{"formula": "4H-carborundum", "case": "vanadium-on-silicon substitution adjacent to a chlorine-on-carbon substitution, 4H polytype, charge -1, spin 3/2, on the hexagonal site of C and the hexagonal site of Si, about Cs symmetry, nucleus: Cl with 2 Si at 2.19 to 2.20 Å and 1 V at 2.34 Å, part of the defect, 2.34 Å from the atom with the most spin", "xc": "HSE06", "remark": "the isotropic part lacks core polarization; in a test radical the isotropic part was over 25% off the all-electron value", "³⁵Cl A-tensor eigenvalue with the smallest absolute value [MHz]": 5.88, "intermediate-magnitude principal value of the ³⁵Cl hyperfine tensor [MHz]": 6.16, "³⁵Cl A-tensor eigenvalue with the largest absolute value [MHz]": 7.67}